When a bilayer with CdPSe$_{3}$ on top of SnS$_{2}$ is calculated with HSE06 with r2SCAN's spin-orbit shift, the calculated energy gap of SnS$_{2}$ is 2.46 eV and the calculated energy gap of CdPSe$_{3}$ is 2.37 eV. We ran r2SCAN+rVV10 on face-centered cubic Pt(111) on an orthorhombic TiSi(001) substrate and found that its interfacial work of separation is 4.89 J m-2, its shortest nearest-neighbor distance across the interface is 2.24 Å and its contact potential is 1.87 eV.